With DFT-PBEsol, we obtain for CoNbP (space group Pnma) a mass per unit volume of 8.15 g/cm3 and a density of states at the Fermi energy of 0.74 per eV per atom. With DFT (r2SCAN), we obtain for Ba2PbP2O8 (space group R-3m) a net magnetization of 0.00 μB/atom.